Simulation summary

- CaPb2Cl6 in I4/mmm: r2SCAN+rVV10 (remark: without LO-TO splitting) highest optical phonon frequency at Γ 229 1/cm
- BGa2LaRu2 in P4/mmm, No. 123: r2SCAN E_f -0.68 eV/atom
- F6H3N in R3, No. 146: rev-vdW-DF2 E_f -1.12 eV/atom
- γ-F2Sn in P4_12_12, No. 92: r2SCAN+rVV10 with independent particles and HSE06's gap, at 589 nm optical birefringence at λ = 589 nm (provided ħω is below the direct bandgap) 0.031, real part of the refractive index at 589 nm (provided the direct gap exceeds the photon energy) 1.90
- HgLi2S2 in P-4m2, No. 115: r2SCAN+rVV10 volume per atom 19.4 Å^3/atom
- AsI2SbTe2 in P3m1, No. 156: HSE06 calculated min. direct gap 1.14 eV
- Hf4Al3Pb in Pmm2: PBEsol E_f -0.25 eV/atom
- Li2(NH3)CN2 in P1, No. 1: r2SCAN, of the electrons alone, at long wavelengths RI 1.559, birefringence δ 0.256
- Na2CaZrF8 in I-4: r2SCAN E_f -3.77 eV/atom
- CoCuMn2O6 in P1, No. 1: r2SCAN+U calculated band gap 0.12 eV
- FO7Ta3 in Pmmn, No. 59: r2SCAN+rVV10 calculated band gap 2.90 eV
- Ba2LiNpO6 in Fm-3m, No. 225: r2SCAN E_f -2.94 eV/atom